Computed values

Calculations on the reaction Si-CH3 + CH3OH → Si-OCH3 + CH4 of one molecule with one Si-CH3 bond in Si27C18O45H54 supercell representing low-k OSG (SiCOH) with 2 terminal methyls per 3 Si (one bond chosen as representative, 1.83 Å long, coordination 3 O + 1 C at the attacked Si and 3 H + 1 Si at the leaving C, angles to the bond at that C 108°, 111°, 113°) with r2SCAN+rVV10 (remark: not checked against measurements; the glass is a bond-switching model) yield an encounter complex energy relative to the infinitely separated molecule and glass of -0.09 eV.